{"compound": "RuPtNi2Al8", "space_group": "C2", "system": "+3.38% shear strain between [010] and [100]", "method": "PET-OMAD-S (machine-learned potential)", "energy difference ΔE with respect to the unstrained lattice [meV atom⁻¹]": 2.803, "shearing stress [GPa]": 1.760}